Simulation summary

cubic CoSi in P2$_{1}$3, anti-site disordering, long-range order parameter S = 0.90 (S = 1 fully ordered, S = 0 fully random), ferromagnetic starting moments
functional: DFT (PBEsol)
density of states at the Fermi level: 0.37 states/(eV atom)
energy above the perfect crystal: 0.122 eV/atom

nitrogen substituting for oxygen near the interface of amorphous Al$_{2}$O$_{3}$ on amorphous InGaZnO$_{4}$, 6.5 Å from interface 1 on the amorphous InGaZnO$_{4}$ side
functional: HSE06 hybrid DFT
remark: one site in one model; a metastable level; the glass itself may hold the carrier; includes a wider rearrangement of the stack; this method missed its lab check
transition level above valence band of amorphous InGaZnO4 (+4/+3): 0.82 eV